Computed values

Task: estimate the rev-vdW-DF2//r2SCAN+rVV10 result for the etch step (*O)3Si(CH3) + H2O(g) → (*O)2Si(CH3)(OH) + *OH (H2O breaking the Si-O back bond) on α-cristobalite SiO2(101) with 4.9 Si-CH3 per nm² (1.63 nm² cell) (remark: r2SCAN+rVV10 missed its lab check on barriers; a lower path may exist).
Answer: E_act (adsorbed reactants → TS) 1.72 eV, ΔE‡ measured from the separated reactants 1.39 eV, backward activation energy Ea,b 0.29 eV and effective activation energy Ea,eff (greatest rise from any state to any later state) 1.72 eV

Q: What does HSE06 ΔSCF on r2SCAN+rVV10 geometries give for a Si atom (in Br3Si; bonded to 3 Br, and to O of the surface) of reacted SiBr4 (split into Br3HOSi (with OH from the slab, with no bond to the surface) and Br (on Al)) on a-Al₂O₃ functionalized with OH at 7.2 groups/nm² (coverage 0.90 × 10¹⁴ cm⁻²) (remark: its lab check passed, but had no case like this; one small patch, and a learned potential made the glass; the surface is metastable, as it has a lower form; other products may be lower)?
A: The Si 2p3/2 XPS binding energy referred to the vacuum level of the surface before adsorption and calibrated to a single measured peak is 108.24 eV.

Task: estimate the scalar-relativistic Hartree-Fock result for an isolated neutral Co–Sb atom pair (lowest electronic state found, head-on collision, vs. center-of-mass energy) (remark: not checked against measurements).
Answer: turning-point distance for a collision energy of 3 eV 2.030 Å, turning-point distance for a collision energy of 10 eV 1.707 Å, turning-point distance for a collision energy of 30 eV 1.413 Å, turning-point distance for a collision energy of 100 eV 1.118 Å, turning-point distance for a collision energy of 300 eV 0.866 Å and turning-point distance for a collision energy of 1000 eV 0.620 Å

Task: estimate the optB88-vdW//PBE0-D3(BJ) result for the gas-phase reaction Nb((CH3)3CN)(N(CH3)2)3 → Nb((CH3)3CN)(N(CH3)2)2 + N(CH3)2 (remark: not checked against measurements).
Answer: ΔH_rxn at 298 K 345.0 kJ/mol

Q: What does transition-state theory with Eckart tunneling on CCSD(T)//ωB97X-D3(BJ) give for the gas-phase silylation MoO2F2 + SiHCl3 → MoO2(SiCl3)F + HF (remark: not checked against measurements; its basis overbinds saddles with such heavy atoms, so the barrier is probably too low)?
A: The log10(k∞/cm³ molecule⁻¹ s⁻¹) at 100 °C is -39.5, the log10(k∞/cm³ molecule⁻¹ s⁻¹) at 200 °C is -34.3, the log10(k∞/cm³ molecule⁻¹ s⁻¹) at 300 °C is -30.8 and the log10(k∞/cm³ molecule⁻¹ s⁻¹) at 400 °C is -28.3.

Task: estimate the harmonic transition-state theory on RPBE//rev-vdW-DF2 result for the dissociation of adsorbed MoN(CO) into adsorbed Mo(CO) and N on Mo/N-terminated β-Mo₂N(001) (remark: the saddle has no imaginary mode on a rigid slab).
Answer: log10 kf(200 °C) in s⁻¹ 2.3, log10 kf(300 °C) in s⁻¹ 4.1, log10 kf(400 °C) in s⁻¹ 5.3 and log10 kb (s⁻¹ per site, unit coverages) at 300 °C 7.9

Task: estimate the rev-vdW-DF2//r2SCAN+rVV10 result for an inhibitor layer of hexafluoroacetylacetone (enol) (bound by Hhfac → C5HO2F6* + ½ H2) on pristine Mo(110) (lateral cell area: 1.54 nm²) (remark: r2SCAN+rVV10 missed its lab check on layers' densities and losses).
Answer: reaction energy per molecule for raising the grafting density from 0 to 0.7 nm⁻² -3.86 eV, reaction energy per molecule for raising the grafting density from 0.7 to 1.3 nm⁻² -3.85 eV, reaction energy per molecule for raising the grafting density from 1.3 to 2 nm⁻² -3.35 eV, reaction energy per molecule for raising the grafting density from 2 to 2.6 nm⁻² -2.30 eV and reaction energy per molecule for raising the grafting density from 2.6 to 3.3 nm⁻² 2.00 eV

Task: estimate the ωB97X-D3(BJ) result for the transition state of the gas-phase reaction HfCpCl3 + cyclo[CH2SiH2CH2SiH2] → Hf(CH2SiH2CH2SiH2(cyclo[CHCHCHCHCH]))Cl3 (singlet path; second reactant: a molecular model of a carbosilane ring of two Si; surface modeled: a low-k organosilicate) (remark: another of the model's groups binds in the highest saddle, which may lie too low).
Answer: imaginary-mode wavenumber (magnitude) 149 1/cm, length of the shorter additional bond between the reactants (Hf-H) 2.15 Å, Hf–H Mayer bond order (shorter extra bond linking the reactants) 0.23, Hf···H separation in the longer of the additional bonds joining the reactants 2.27 Å, Mayer bond order of the longer additional Hf-H bond between the two reactants 0.13 and Hf–Si bond length (additional bond between the reactants) 2.82 Å

Q: What does HSE06 on r2SCAN geometries give for a Zn atom (bonded to 3 O and 1 H; to 5 O without the defect; 1.69 Å from the defect) at an O vacancy holding one H (charge -1; as H on metal; the missing O was bonded to 1 Ga and 3 Zn; nearest metals Zn at 2.0 Å, Ga at 2.2 Å, Zn at 2.5 Å, Zn at 2.5 Å and Zn at 2.7 Å) in reduced-density amorphous InGaZnO₄ (ρ = 5.53 g cm⁻³) (remark: such values missed their lab check; a learned potential made the glass; it may ionize in a larger cell; metals trap two of the electrons, and in HSE06 such forms are almost never as stable as charge +1; the sign means little, as η is near 1)?
A: The ⁶⁷Zn C_Q is 19.0 MHz.

Q: What does rev-vdW-DF2 give for CH₃CH(CH₃)O on the Al-terminated (110) surface of Al₃Ti?
A: The d(O_ads–Al_surf), shortest is 1.90 Å, the intramolecular C–C bond length of the adsorbed species is 1.52 Å and the length of the C–O bond in the adsorbed state is 1.47 Å.

Task: estimate the RPBE result for a Si dangling bond (backed by two Si and one Ge) near the interface of nitrided SiO2 on Si0.75Ge0.25(110) strained to Si (0.6 Å into the Si0.75Ge0.25 from interface 1, total charge 0, reaction: Si• + H2 → Si-H + H) (remark: one path at one site in one model; the released atom ends up bonded, not free; the same calculation in HSE06 missed its lab check).
Answer: initial-state energy relative to the isolated neutral dangling bond and gas-phase H₂ 0.54 eV, TS energy referenced to the separated reactants, neutral dangling bond and gas-phase H₂ 1.54 eV, relative energy of the final state (zero: separated neutral dangling bond and H₂ gas molecule) 0.83 eV and ΔE_rxn (separated reactants → separated products) 1.32 eV

Task: estimate the ωB97M-V without VV10//ωB97X-D3(BJ) result for gaseous Zn(iPr)2 (name: diisopropylzinc).
Answer: total dipole moment 0.31 D

Q: What does r2SCAN+rVV10 give for the reaction Zn (adatom) + In (top layer) → Zn (top layer) + In (adatom) (an adatom's exchange into the top layer) on bare InAs(110) surface (1.57 nm² slab cell) (remark: not checked against measurements)?
A: The reaction energy ΔE is -0.33 eV.

Task: estimate the HSE result for a Pd substitutional on Sn in rutile tin dioxide.
Answer: closest palladium–oxygen distance, charge state +1 1.92 Å, Δr(Pd) from the lattice site, q = +1 0.00 Å, closest palladium–oxygen distance, charge state 0 2.01 Å, Δr(Pd) from the lattice site, q = 0 0.00 Å, closest palladium–oxygen distance, charge state -1 2.03 Å and Δr(Pd) from the lattice site, q = -1 0.00 Å

Q: What does PBE0-D3(BJ)//ωB97X-D3(BJ) give for the gas-phase dissociative electron attachment e⁻ + Co(acac)2 → Co(acac) + acac⁻ (acac: acetylacetonato) (remark: not checked against measurements)?
A: The thermochemical threshold Eth(0 K) is 1.92 eV.

Task: estimate the GGA-PBEsol result for substitutional Hf in germanium (Ge) (charge-neutral defect, Hf relaxed from the lattice site to an interstitial-like position next to a vacancy) (remark: rough, as its electronic state depends on the k-points; the host's gap nearly or wholly closes in this functional; rough, as an atom is too loosely held to be harmonic; sensitive to a small gap between the defect's levels).
Answer: Hf self-force constant along the softest principal axis 10.3 eV/Å², Hf self-force constant in the principal direction of intermediate stiffness 12.4 eV/Å² and Hf self-force constant along the stiffest principal axis 13.2 eV/Å²

Task: estimate the ωB97M-V/SMD//B3LYP-D4 result for the first transition state of Si-Ge bond breaking in the wet etching of SiGe by aqueous OH⁻ (cluster model SiH(GeH₃)(OH)-GeH₃) (3 further explicit waters, etchant at 1 mol/L, associative path; at this point: Si-O forms and H transfer).
Answer: Si-Ge Wiberg bond order (bond to the leaving group) 0.94, intrinsic atomic orbital partial charge on the central silicon atom 0.79 e, leaving Ge atom charge (IAO) 0.18 e and Si-O Wiberg bond order (forming bond) 0.12

Q: What does r2SCAN-D4//PBE0-D3(BJ) give for the gas-phase reaction Lu(OEt)3 → Lu(OH)(OEt)2 + C2H4 (remark: not checked against measurements)?
A: The HTS − H_reactants at 298 K, single step is 264.7 kJ/mol.

Q: What does r2SCAN with HSE06 band edges give for the P interstitial in α-silicon nitride in P31c, no. 159 (remark: a lower state may be missing; the host's gap may be too narrow)?
A: The (+2/+1) level relative to the valence band maximum is 2.00 eV, the (+2/+1) level's depth below the conduction band minimum is 4.13 eV, the (+1/0) level relative to the valence band maximum is 2.54 eV, the (+1/0) level's depth below the conduction band minimum is 3.59 eV, the (0/−1) level relative to the valence band maximum is 3.52 eV and the (0/−1) level's depth below the conduction band minimum is 2.61 eV.

Q: What does LAK on r2SCAN geometries give for an In atom (bonded to 6 O at 2.06 to 2.53 Å) in In₂O₃ with an amorphous structure (pristine structure from quench run 4) (remark: such values missed their lab check, which had only other elements; a learned potential made the glass)?
A: The C_Q(¹¹⁵In) is 224 MHz.

Q: What does DD-r2SCAN give for the N interstitial in 4H-silicon carbide (most stable configuration of each charge state) (remark: not checked against measurements)?
A: The relaxation volume of the defect with charge 0 is 11.3 Å^3, the biaxial strain coefficient of the formation energy, (001) plane, tensile strain positive, charge state q = 0 is -338 meV/%, the dE_f/dε for uniaxial stress ∥ [100] (ε > 0 in tension, q = 0, min. over orientations) is -191 meV/% and the strain derivative of the defect formation energy for uniaxial stress along [100] (tensile strain positive), charge state 0, maximum over defect orientations is -22 meV/%.

Task: estimate the r2SCAN-D4//ωB97X-D3(BJ) result for the MoOCl₄···Si(NH₂)(OSiH₃)₃ pre-reactive complex leading to Mo(NHSi(OSiH₃)₃)(OH)Cl₄ in the gas phase (singlet; second reactant: a molecular model of an amino group on oxide; surface modeled: silicon oxynitride) (remark: not checked against measurements).
Answer: ΔH_298 with respect to the isolated reactants -54.1 kJ/mol

Task: estimate the PBEsol + Landauer transport result for the (-1 7 -6)/(-2 3 -1) asymmetric tilt grain boundary with a 33.3° misorientation about [111] in fcc Rh (remark: the same calculation in r2SCAN missed its lab check).
Answer: resistance-area product 0.491 fΩ m², average electron reflection coefficient, incident from the (-1 7 -6) grain 52.9 %, average electron reflection coefficient, incident from the (-2 3 -1) grain 53.2 % and ballistic Landauer conductance per unit area 1.080 ×10¹⁵ S/m²

Task: estimate the CCSD(T)//ωB97X-D3(BJ) result for the gas-phase dissociative ionization e⁻ + NMe2Pr → nPr⁺ (rearranged) + NMe2 + 2 e⁻ (parent molecule: N,N-dimethylpropylamine).
Answer: thermochemical threshold Eth(0 K) 10.61 eV

Task: estimate the r2SCAN+rVV10//rev-vdW-DF2 result for the reaction 1/2 [NiCl2]2(g) + 5/2 SiH3N(CH3)2(g) → NiSi2(s) + 1/2 SiCl4(g) + 5/2 HN(CH3)2(g) + 5/2 H2(g) (remark: this method missed its lab check, putting depositions too far uphill).
Answer: electronic energy change of the reaction, ΔE -2.97 eV, ΔG_rxn (200 °C, each gas at 1 bar) -3.93 eV, ΔG_rxn (300 °C, each gas at 1 bar) -4.15 eV and ΔG_rxn (400 °C, each gas at 1 bar) -4.36 eV

Q: What does transition-state theory with Eckart tunneling on PW6B95-D3(BJ)//ωB97X-D3(BJ) give for the gas-phase reaction Ru(chd)(CO)2 + Si(OH)(OSiH3)3 → RuH(OSi(OSiH3)3)(chd)(CO)2 (second reactant: a molecular model of a lone silanol; surface modeled: silica; chd: 1,3-cyclohexadiene) (remark: not checked against measurements; part of the path wasn't followed, so the barrier may be higher)?
A: The log10(k∞/cm³ molecule⁻¹ s⁻¹) at 100 °C is -27.1, the log10(k∞/cm³ molecule⁻¹ s⁻¹) at 200 °C is -25.2, the log10(k∞/cm³ molecule⁻¹ s⁻¹) at 300 °C is -23.9 and the log10(k∞/cm³ molecule⁻¹ s⁻¹) at 400 °C is -23.0.

Q: What does ωB97M-V//ωB97X-D3(BJ) give for gaseous MoCl3Br2⁺ (cation of: dibromotrichloromolybdenum) (remark: a ground state's spin is unsure)?
A: The lowest-energy spin multiplicity is 1.

Q: What does scalar-relativistic CCSD(T) give for an isolated pair of neutral Be and Zn atoms (lowest electronic state found, head-on collision, by centre-of-mass energy) (remark: not checked against measurements)?
A: The turning-point distance for a collision energy of 1000 eV is 0.2983 Å and the turning-point distance for a collision energy of 3000 eV is 0.1813 Å.

Q: What does rev-vdW-DF2//r2SCAN+rVV10 give for the reaction Zr(NMe2)4* → Zr vacancy + Zr(NMe2)4(g) at a top Zr atom (originally bonded to already come out onto the surface, 6.4 Å from its site, and has 6 F) on fluorinated (-111) surface of monoclinic ZrO₂ with 18.0 F atoms per nm² (with surface reconstruction, 1.33 nm² surface cell) (remark: not checked against measurements; a state may be metastable; includes a rearrangement of the surface; the surface has many rebuilt forms, and lower ones may exist; the surface is metastable, as it has a lower form)?
A: The desorption energy of the volatile etch product is 2.74 eV.

Task: estimate the r²SCAN result for a near-interface O vacancy with 2 incorporated F atoms in an amorphous Al₂O₃/bixbyite In₂O₃(001) stack (at a depth of 0.0 Å from interface 1 in bixbyite In₂O₃) (remark: one site in one model; shallow levels aren't counted).
Answer: stable net charge for EF anywhere between Ev and Ec of bixbyite In₂O₃ 0.00 e

Task: estimate the a collision-limit estimate on ωB97M-V//PBE0-D3(BJ) result for the gas-phase reaction InMe2(SiH3) → InMe(SiH3) + Me (remark: not checked against measurements).
Answer: log10 of an upper bound on the high-pressure rate constant in s⁻¹ at 200 °C -11.9, log10 of an upper bound on the high-pressure rate constant in s⁻¹ at 300 °C -6.8 and log10 of an upper bound on the high-pressure rate constant in s⁻¹ at 400 °C -3.2

Q: What does r2SCAN+rVV10//rev-vdW-DF2 give for atomic B on F-precovered Ir(211) (14.6 F/nm²) (simulation cell of 1.09 nm² in the surface plane) (remark: the same calculation in rev-vdW-DF2 missed its lab check on clean surfaces; the layer rearranges into a higher form than its reference, and a lower one may exist; an adsorbed state may be short-lived; the layer has a lower arrangement that the search missed)?
A: The formation energy referenced to gas-phase BH₃ and H₂ is -0.45 eV and the ΔΔE_ads vs. clean surface (positive = weaker binding) is 2.03 eV.